Simulation summary

Task: estimate the PBEsol+SOC result for Y2MoO2 [I4/mmm].
Answer: calculated energy gap 0.00 eV

Q: What does vdW-DF give for NbMoC$_{2}$ [No. 194]?
A: The calculated energy gap is 0.00 eV.

Task: estimate the PBEsol+DMFT result for niobium(IV) sulfide (NbS$_{2}$) [No. 166].
Answer: calculated energy gap 0.00 eV
When NbS2 (2H, P63/mmc) is measured, the band gap is 0 eV (a metal, no gap).

Task: estimate the r2SCAN meta-GGA result for Cr$_{3}$Sn [No. 223].
Answer: calculated energy gap 0.00 eV

Q: What does HSE06 hybrid DFT give for CaSnO3 [Cmcm]?
A: The calculated energy gap is 4.38 eV.
When CaSnO3 (perovskite, Pnma) is measured, the optical gap is 4.44 eV.

Task: estimate the HSE06 hybrid DFT result for Cu3Ag3Al2 [P21/m] (2 + 2 superlattice).
Answer: calculated energy gap 0.00 eV

Q: What does DFT (PBEsol) give for Ta$_{3}$Pt [No. 223]?
A: The calculated energy gap is 0.00 eV.
In experiments on it, the band gap is 0 eV (A15, a metal, no gap).

Q: What does vdW-DF-C09 give for SrLiCuO$_{2}$ [No. 115] (superlattice with 2/2 periodicity)?
A: The calculated energy gap is 1.88 eV.

Q: What does TASK give for Sr$_{2}$SbBr [No. 166]?
A: The calculated energy gap is 2.41 eV.

Task: estimate the TASK result for AlGaTeSSe [No. 7] (superlattice with 2/2 periodicity).
Answer: calculated energy gap 2.88 eV

Task: estimate the HISS result for Ta$_{5}$V$_{5}$Ru$_{2}$ [No. 51] (superlattice with 2/2 periodicity).
Answer: calculated energy gap 0.00 eV

Task: estimate the r2SCAN-L result for ZnIn$_{2}$GeAs$_{2}$P$_{2}$ [No. 42] (superlattice with 1/1 periodicity).
Answer: calculated energy gap 0.52 eV

Task: estimate the r2SCAN meta-GGA result for Nb4C3 [R-3m].
Answer: calculated energy gap 0.00 eV

Task: estimate the DFT (PBEsol) result for Pt$_{3}$Au [No. 221].
Answer: calculated energy gap 0.00 eV

Task: estimate the HISS result for ScCoBC [Pmm2] (3 + 3 superlattice).
Answer: calculated energy gap 0.00 eV

Q: What does DFT (PBEsol) give for La$_{2}$Lu$_{2}$SiGeO [No. 107] (superlattice with 1/1 periodicity)?
A: The calculated energy gap is 0.00 eV.

Q: What does HSE06 hybrid DFT give for Pt2NiGa [I4/mmm]?
A: The calculated energy gap is 0.00 eV.

Task: estimate the DFT-LDA result for V$_{3}$Cr$_{3}$Sn$_{2}$ [No. 148] (superlattice with 2/2 periodicity).
Answer: calculated energy gap 0.00 eV

Task: estimate the HSE03 result for AcHClI [No. 160].
Answer: calculated energy gap 4.66 eV

Q: What does HSE12s give for LiCuGeSe$_{3}$ [No. 1] (superlattice with 1/1 periodicity)?
A: The calculated energy gap is 1.28 eV.

Q: What does r2SCAN+D3(BJ)-ATM give for Sr$_{4}$Hg$_{3}$Ga [No. 25]?
A: The calculated energy gap is 0.00 eV.

Task: estimate the HSE06 hybrid DFT result for ordered HfRuSi$_{0.5}$Ge$_{0.5}$ [No. 187] (superlattice with 1/1 periodicity).
Answer: calculated energy gap 0.00 eV

Task: estimate the DFT (PBEsol) result for TiTcPdAl [No. 216].
Answer: calculated energy gap 0.00 eV

Task: estimate the r2SCAN meta-GGA result for LaZnAlGaGe [P4mm] (1 + 1 superlattice).
Answer: calculated energy gap 0.00 eV